formula	symmetry	functional	result	experimental value
osmium arsenide OsAs2	I4/mcm	r²SCAN	D_calc 11.51 g/cm^3; signed distance to the hull of all other phases (positive above) 568 meV/atom; atomization energy per atom 4.33 eV/atom; DOS at E_F 0.44 per eV per atom	OsAs2 (omeiite, Pnnm): density = 11.2 g/cm³ (298 K, calculated from cell of natural mineral, about 14% Ru on Os site, X-ray cell)
D019 WIr3	P63/mmc	GGA-PBE	D_calc 21.45 g/cm^3; signed distance to the hull of all other phases (positive above) -203 meV/atom; atomization energy per atom 7.96 eV/atom; DOS at E_F 0.54 per eV per atom	-
zinc telluride	-	r2SCAN+rVV10	D_calc 5.70 g/cm^3; signed distance to the hull of all other phases (positive above) -363 meV/atom; atomization energy per atom 2.63 eV/atom	density = 5.51 g/cm³ (cubic, 298 K), cohesive energy = 104.6 kcal/mol (atomization energy per formula unit)
cesium lithium lutetium iodide Cs2LiLuI6	Fm-3m	r2SCAN+rVV10	D_calc 4.92 g/cm^3; signed distance to the hull of all other phases (positive above) 3 meV/atom; atomization energy per atom 3.29 eV/atom	-
Nb3GeN	Cmcm	r²SCAN	D_calc 8.38 g/cm^3; signed distance to the hull of all other phases (positive above) 28 meV/atom; atomization energy per atom 6.41 eV/atom; DOS at E_F 0.41 per eV per atom	-
gamma titanium aluminide	-	r²SCAN	D_calc 3.87 g/cm^3; signed distance to the hull of all other phases (positive above) -21 meV/atom; atomization energy per atom 4.58 eV/atom; DOS at E_F 0.78 per eV per atom	TiAl (L1_0, P4/mmm): cohesive energy = 4.51 eV per atom; TiAl (γ, P4/mmm): density = 3.83 g/cm³
cubic antiperovskite La3AlN	-	r²SCAN	D_calc 5.73 g/cm^3; signed distance to the hull of all other phases (positive above) -65 meV/atom; atomization energy per atom 4.92 eV/atom; DOS at E_F 0.46 per eV per atom	-
ScNi2Al	Fm-3m	r²SCAN	D_calc 5.80 g/cm^3; signed distance to the hull of all other phases (positive above) -5 meV/atom; atomization energy per atom 4.85 eV/atom; DOS at E_F 0.54 per eV per atom	-
rock-salt SnSb	Fm-3m	r2SCAN+rVV10	D_calc 7.02 g/cm^3; signed distance to the hull of all other phases (positive above) 6 meV/atom; atomization energy per atom 3.14 eV/atom; DOS at E_F 0.37 per eV per atom	density = 6.94 g/cm³ (B1)
K3BiF6	Fm-3m	r²SCAN	D_calc 3.47 g/cm^3; signed distance to the hull of all other phases (positive above) 113 meV/atom; atomization energy per atom 3.76 eV/atom	-
rubidium copper tantalum selenide RbCu2TaSe4	Ama2	r2SCAN+rVV10	D_calc 5.66 g/cm^3; signed distance to the hull of all other phases (positive above) -11 meV/atom; atomization energy per atom 4.39 eV/atom	-
lithium zinc phosphide	P4/nmm	r²SCAN	D_calc 3.57 g/cm^3; signed distance to the hull of all other phases (positive above) 98 meV/atom; atomization energy per atom 2.70 eV/atom	-
barium bismuth scandium oxide Ba2BiScO6	Fm-3m	r²SCAN	D_calc 7.04 g/cm^3; signed distance to the hull of all other phases (positive above) -98 meV/atom; atomization energy per atom 5.42 eV/atom	-
LuNi2Al	Fm-3m	GGA-PBEsol	D_calc 9.18 g/cm^3; DOS at E_F 0.58 per eV per atom	-
LiGeB	F-43m	r²SCAN	D_calc 4.44 g/cm^3; signed distance to the hull of all other phases (positive above) 178 meV/atom; atomization energy per atom 3.96 eV/atom	-
RhH2	Fm-3m	r²SCAN	D_calc 8.60 g/cm^3; signed distance to the hull of all other phases (positive above) 22 meV/atom; atomization energy per atom 3.37 eV/atom; DOS at E_F 0.24 per eV per atom	-
Nb-In compound Nb3In	Pm-3n	r²SCAN	D_calc 8.75 g/cm^3; signed distance to the hull of all other phases (positive above) 33 meV/atom; atomization energy per atom 5.48 eV/atom; DOS at E_F 1.62 per eV per atom	-
zirconium tin carbide MAX phase	-	r²SCAN	D_calc 7.19 g/cm^3; signed distance to the hull of all other phases (positive above) -18 meV/atom; atomization energy per atom 6.44 eV/atom; DOS at E_F 0.39 per eV per atom	density = 7.16 g/cm³ (211 MAX phase, theoretical density from lattice parameters)
thallium lanthanum telluride TlLaTe2	R-3m	r2SCAN+rVV10	D_calc 6.63 g/cm^3; signed distance to the hull of all other phases (positive above) -5 meV/atom; atomization energy per atom 4.20 eV/atom	-
scandium oxyiodide	C2/m	r2SCAN+D4	D_calc 4.61 g/cm^3; signed distance to the hull of all other phases (positive above) -18 meV/atom	-
lithium barium antimonide LiBaSb	P63/mmc	r²SCAN	D_calc 4.58 g/cm^3; signed distance to the hull of all other phases (positive above) -66 meV/atom; atomization energy per atom 3.20 eV/atom	-
LiSiB	F-43m	r²SCAN	D_calc 2.45 g/cm^3; signed distance to the hull of all other phases (positive above) 38 meV/atom; atomization energy per atom 4.32 eV/atom	-